Calculated properties

Co6GaGe in Fm-3m, No. 225 by r2SCAN meta-GGA -> magnetic moment 1.2 Bohr magnetons per atom
Gd2UHfO8 in R-3m by r2SCAN meta-GGA (remark: the magnetic order is undecided) -> magnetic moment 0.0 Bohr magnetons per atom
Na3CoO(CO3)2 in P-1, No. 2 by HSE06 hybrid DFT (remark: the magnetic order is undecided) -> magnetic moment 0.0 Bohr magnetons per atom
Zr2AlSb2 in Cmce, No. 64 by r2SCAN+rVV10 -> magnetic moment 0.0 Bohr magnetons per atom
Ti3PtP2 in P-4m2, No. 115 by r2SCAN+rVV10 -> magnetic moment 0.0 Bohr magnetons per atom
La4Cu3In5 in P-6m2, No. 187 by GGA-PBEsol -> magnetic moment 0.0 Bohr magnetons per atom
BaNi2Ge in Pmmn, No. 59 by r2SCAN meta-GGA -> magnetic moment 0.0 Bohr magnetons per atom
Sc2MnNi2Ga in P-3m1, No. 164 by r2SCAN meta-GGA (remark: the magnetic order is undecided) -> magnetic moment 0.0 Bohr magnetons per atom
Ba2Ni2O5 in R32 by HSE06 hybrid DFT -> magnetic moment 0.0 Bohr magnetons per atom
Cd2AlAsS2 in Pmn2_1, No. 31 by r2SCAN+rVV10 -> magnetic moment 0.0 Bohr magnetons per atom
AuSiNS in Pna2_1, No. 33 by r2SCAN+rVV10 -> magnetic moment 0.0 Bohr magnetons per atom
Rb8Ba6Lu6SnTe7O42 in R-3, No. 148 by r2SCAN meta-GGA -> magnetic moment 0.0 Bohr magnetons per atom
Zn2SnSb2 in C2/m, No. 12 by r2SCAN+rVV10 -> magnetic moment 0.0 Bohr magnetons per atom
NiFeHfO5 in P-1, No. 2 by r2SCAN+U -> magnetic moment 0.0 Bohr magnetons per atom
Sr2MgMn2P2O2 in P-3m1, No. 164 by r2SCAN meta-GGA -> magnetic moment 0.0 Bohr magnetons per atom
MnTe (manganese telluride) in P4/nmm, No. 129 by r2SCAN+rVV10 -> magnetic moment 0.0 Bohr magnetons per atom
Ti4CoIr in Cmmm by r2SCAN meta-GGA (remark: the magnetic order is undecided) -> magnetic moment 0.0 Bohr magnetons per atom
YFeSi2 in Cmcm by GGA-PBEsol -> magnetic moment 0.0 Bohr magnetons per atom
Li2MoTe3 in P-1 by r2SCAN meta-GGA -> magnetic moment 0.0 Bohr magnetons per atom
NiSn2O5 in P21/c by r2SCAN+U+rVV10 -> magnetic moment 0.0 Bohr magnetons per atom
FeGa2Al in Pmn2_1, No. 31 by r2SCAN meta-GGA -> magnetic moment 0.0 Bohr magnetons per atom
La5Al12 in Immm, No. 71 by r2SCAN meta-GGA -> magnetic moment 0.0 Bohr magnetons per atom
Cr2ZnGe in Pmmn, No. 59 by r2SCAN meta-GGA -> magnetic moment 0.0 Bohr magnetons per atom
HoMn2FeB2 in P6/mmm by r2SCAN meta-GGA (remark: 4f moments left out) -> magnetic moment 1.1 Bohr magnetons per atom
RhSb2 (rhodium diantimonide) in Pnnm, No. 58 by r2SCAN+rVV10 -> magnetic moment 0.0 Bohr magnetons per atom
NbO(SeO3)F in P2_1/m, No. 11 by r2SCAN+rVV10 -> magnetic moment 0.0 Bohr magnetons per atom
V4Mn2C3 in P4/mmm, No. 123 by r2SCAN meta-GGA -> magnetic moment 0.4 Bohr magnetons per atom
Hf3Nb2Ge3 in P6_3/mcm, No. 193 by r2SCAN meta-GGA -> magnetic moment 0.0 Bohr magnetons per atom
FeRuSi in P-62m by r2SCAN meta-GGA -> magnetic moment 1.2 Bohr magnetons per atom
NbFe2Rh3 in Cmmm by r2SCAN meta-GGA (remark: the magnetic order is undecided) -> magnetic moment 0.9 Bohr magnetons per atom
LaYC2 in Pmn2_1, No. 31 by GGA-PBEsol -> magnetic moment 0.0 Bohr magnetons per atom
CaTi2C14S4 in P-1, No. 2 by r2SCAN meta-GGA (remark: the magnetic order is undecided) -> magnetic moment 0.0 Bohr magnetons per atom